At the HISS + one-dimensional multiphonon theory with HSE06 coupling level, an O–P defect pair (O_i–P_Si) in low quartz (SiO2) (net magnetization 1 μB (q = 0), 0 μB (q = -1), metastable geometry for q = -1) (remark: from an extrapolated curve; other routes probably dominate; depends on where the coupling is taken; such values missed their lab check badly, and real capture can be far faster) shows a hole-capture cross section of the -1 charge state at room temperature, direct multiphonon process of 3.9e-24 cm².